With WC, we obtain for the (100) surface of InAlPAs in Pmn21 (8.2 Å film) an electron affinity of 4.0 eV. With DFT-PBEsol, we obtain for neutral V(Cl) in CdCl6InRb in P312, no. 149 (27-atom supercell) a net spin moment of the cell of 1 μB and a largest spin moment on one atom of 0.292 μB. Calculations on a (010) slab of orthorhombic CKNS (9.9 Å thick film) with DFT-PBEsol yield a mean distance to the nearest neighbour of 1.704 Å, a distance between the film's outermost nuclei of 8.721 Å and a shortest distance between two atoms of 1.186 Å. Calculations on alpha-C3Mg2 with AM05 yield a bulk modulus of 93 GPa. Measurements on C3Mg2 (β, monoclinic, C2/m) find a bulk modulus of 103 GPa. Calculations on Mo(Ga) in wurtzite AsGa in P6_3mc, no. 186 (sublattice concentration 1/18) with PBEsol+DMFT yield a largest lasting moment of a d shell in the paramagnet of 1.065 μB and a largest instantaneous moment of a d shell of 1.915 μB. Calculations on the (110) surface of Ti2MnFe in P4/mmm (8.3 Å film) with DFT-r2SCAN (remark: doubtful) yield a magnetic moment of 0.6 μB/atom. With sX-LDA, we obtain for AgCo4MnSe3Te5 in Cm, no. 8 a calculated band gap of 0.0 eV. With DFT-r2SCAN, we obtain for Li substituting for Ge in HfGeO4 in I41/a (1 in 8) a lattice constant a of 4.878 Å, a lattice constant c of 10.49 Å, a mean distance from the doped site to its 4 nearest neighbours of 1.905 Å and a change in volume per atom of 0.748 %.